Compound  Symmetry  Case  Theory  Principal ¹⁷O hyperfine value (smallest in size) [MHz]  Principal ¹⁷O hyperfine value (middle in size) [MHz]  Principal ¹⁷O hyperfine value (largest in size) [MHz]  Core-polarization part of the isotropic ¹⁷O hyperfine coupling [MHz]
monoclinic HfO2  -  (Si_Hf–V_O) defect complex, charge -1, spin 1/2, on the O site with 3 Hf at a mean 2.08 Å, about C1 symmetry, nucleus: O with 1 Si at 1.70 Å and 2 Hf at 2.08 to 2.19 Å, 1.7 Å from the atom with the most spin  hybrid DFT (HSE06)  -22.1  -23.6  -42.0  4.03
alpha-quartz SiO2  P3_221  Fe_Si, charge +1, spin 3/2, about C2 symmetry, nucleus: O with 2 Si at 1.60 to 1.63 Å, 4.22 Å from the atom with the most spin, mean of 2 alike, the higher in isotropic coupling's size of 2 such  hybrid DFT (HSE06)  0.01  0.28  2.00  -0.46